Simulation summary

crystal & symmetry & system & functional & remark & result \\
\hline
Ga$_3$Al$_2$As$_5$ & Cm, No. 8 & (010) surface, 4.0 Å thick film & DFT (PBEsol) & - & electron affinity 3.77 eV \\
In$_4$Al$_3$GaSb$_8$ & I-4m2, No. 119 & - & PET-MAD-S 1.6+D3(BJ) (machine-learned potential) & - & ΔH$_f$ -0.20 eV atom⁻¹ \\
Sn$_2$S$_3$Se & Pm, No. 6 & ultrathin sheet, thickness of 2 layers & HSE06@PBE & - & theoretical direct gap E$_g$,dir 1.721 eV \\
Zn4Se3S & P-43m & - & WC & doubtful: it includes the strain energy of another functional's geometry & ΔH$_f$ -0.70 eV atom⁻¹ \\
boron nitride & - & O$_{\mathrm{N}}$ in a sheet, on 1 of 16 sublattice sites & r2SCAN meta-GGA & - & substitutional energy 1.99 eV \\
KVSe$_2$ & C2/c, No. 15 & (001) surface, 5.2 Å thick film & DFT (PBEsol) & - & electron affinity 3.73 eV \\
GeSi9C2 & Pm & P substituting for Si (site 3 of 9), 1 in 18 & PET-OMat-S (machine-learned potential) & - & substitutional energy 0.72 eV \\
BiSbSeTe2 & R3m & sheet, 2 layers & DFT-LDA & doubtful & VBM depth below vacuum 5.17 eV \\